DFT results

At the GGA-PBEsol level, Cu at a substitutional site in hcp ruthenium (space group P6_3/mmc, #194) (doped with 6.25% copper and biaxially strained by +1.6% in the (0001) plane) shows an electronic DOS in a window of about ±0.4 eV centered on the Fermi energy of 0.932 states/eV per atom.
According to BEEF-vdW, neutral Hf on the Sc site in CaScHf2N4 (calcium scandium hafnium nitride) (space group Imma, #74) (periodic cell with 32 atoms) has an electronic DOS in a window of about ±0.4 eV centered on the Fermi energy of 0.191 states/eV per atom.
According to r²SCAN, TaSn3Te4S2Se2 (space group Pm, #6) has an electronic DOS in a window of about ±0.4 eV centered on the Fermi energy of 0.282 states/eV per atom.
At the HSE level, Hf4Co2Ni2Si5Ge3 (space group Cm, #8) shows an electronic DOS in a window of about ±0.4 eV centered on the Fermi energy of 0.272 states/eV per atom and a mixing enthalpy with respect to Pm Hf2CoNiSi4 and Pm Hf2CoNiGe4 of 8.081 meV atom⁻¹.
At the r2SCAN+D4+SOC level, MgLaGa2Al (space group I-4m2) shows an electronic DOS in a window of about ±0.4 eV centered on the Fermi energy of 0.404 states/eV per atom.
According to rVV10, I on the Se site (site 1 of 4) in TiSn2S2Se4 (space group Cm, #8) (sublattice concentration 1/12) has an electronic DOS in a window of about ±0.4 eV centered on the Fermi energy of 0.277 states/eV per atom.
According to GGA-PBEsol, the neutral Ag vacancy in La-Au-Ag-Al compound LaAu2AgAl2 (space group P-3m1, #164) (periodic cell with 24 atoms) (remark: doubtful: it relaxed to a cell whose proportions differ from the given one's by over 8%) has an electronic DOS in a window of about ±0.4 eV centered on the Fermi energy of 0.532 states/eV per atom.
According to PBEsol+SOC, Y on the Pd site in Pd-In compound Pd2In3 (space group P-3m1, #164) (doped with 16.7% yttrium) has an electronic DOS in a window of about ±0.4 eV centered on the Fermi energy of 0.415 states/eV per atom.
According to HSE, the neutral Sr vacancy (14-fold site) in Sr5Ge2Sb (space group Fmmm, #69) (periodic cell with 32 atoms) has an electronic DOS in a window of about ±0.4 eV centered on the Fermi energy of 0.249 states/eV per atom.
According to optB88-vdW, a neutral Si vacancy (site 1 of 5) in Ru8GeSi7 (space group P4/mmm) (32-atom cell) has an electronic DOS in a window of about ±0.4 eV centered on the Fermi energy of 0.300 states/eV per atom.
According to AM05, neutral Si on the Ba site in trigonal barium disilicide (space group P-3m1, #164) (periodic cell with 27 atoms) has an electronic DOS in a window of about ±0.4 eV centered on the Fermi energy of 0.347 states/eV per atom.
At the r²SCAN level, Zr6MnSn2 (space group P-62m) shows an electronic DOS in a window of about ±0.4 eV centered on the Fermi energy of 0.960 states/eV per atom.
According to r2SCAN+SOC, the neutral Se vacancy (site 1 of 3) in La8As3Se5 (space group R-3m, #166) (periodic cell with 32 atoms) has an electronic DOS in a window of about ±0.4 eV centered on the Fermi energy of 0.502 states/eV per atom.
At the HSE06+D3(BJ) level, Si substituting for Ga (3-fold site) in GaB3N2P2 (space group Cm) (1 in 4) shows an electronic DOS in a window of about ±0.4 eV centered on the Fermi energy of 0.100 states/eV per atom.
At the BEEF-vdW level, Ag on the Si site in Heusler MnCo2Si (sublattice concentration 1/8) shows an electronic DOS in a window of about ±0.4 eV centered on the Fermi energy of 0.436 states/eV per atom, a spin polarization ratio near the Fermi energy of 63.83 %, a total magnetization of the cell of 37.05 μ_B and a largest atomic spin magnetic moment of 3.038 μ_B.
According to r²SCAN, Co2Ni2Ru3 (space group Cm) has an electronic DOS in a window of about ±0.4 eV centered on the Fermi energy of 1.129 states/eV per atom, a spin polarization ratio near the Fermi energy of -25.52 % and a largest atomic spin magnetic moment of 2.045 μ_B.
At the GGA-PBEsol level, a neutral Ge-on-V antisite in V6WGe (space group Pm-3) (32-atom cell) shows an electronic DOS in a window of about ±0.4 eV centered on the Fermi energy of 0.938 states/eV per atom.
At the mBEEF level, FeAlGe (iron aluminum germanide) (space group I4mm, #107) shows an electronic DOS in a window of about ±0.4 eV centered on the Fermi energy of 0.174 states/eV per atom, a spin polarization ratio near the Fermi energy of 96.57 % and a largest atomic spin magnetic moment of 1.234 μ_B.
At the r²SCAN level, the neutral Ag vacancy in Au-Ag compound Au5Ag (space group P4/mmm, #123) (periodic cell with 24 atoms) shows an electronic DOS in a window of about ±0.4 eV centered on the Fermi energy of 0.287 states/eV per atom.
At the HSEsol level, neutral Ru on the Al site in Ti-Ru-Al compound TiRu3Al2 (space group P4/mmm, #123) (periodic cell with 24 atoms) shows an electronic DOS in a window of about ±0.4 eV centered on the Fermi energy of 0.389 states/eV per atom.
According to GGA-PBEsol, As substituting for Ru in Ru2Al3 (space group I4/mmm) (5.56% As) has an electronic DOS in a window of about ±0.4 eV centered on the Fermi energy of 0.270 states/eV per atom.
According to HSE, Al on the Sc site in ScBiRu2O6 (scandium bismuth ruthenium oxide) (space group R3, #146) (sublattice concentration 1/4) (remark: doubtful: the average over energy may be far from the value at the Fermi level itself, and can even change the other way) has an electronic DOS in a window of about ±0.4 eV centered on the Fermi energy of 0.354 states/eV per atom.
According to vdW-DF3-opt1, Bi on the Ru site in layered perovskite distrontium ruthenate (space group I4/mmm, #139) (sublattice concentration 1/5) has an electronic DOS in a window of about ±0.4 eV centered on the Fermi energy of 0.406 states/eV per atom.
At the rVV10 level, As on the Se site (next to 3 W) in W3ReSe4Te4 (space group Imm2, #44) (doped with 12.5% arsenic) shows an electronic DOS in a window of about ±0.4 eV centered on the Fermi energy of 0.393 states/eV per atom.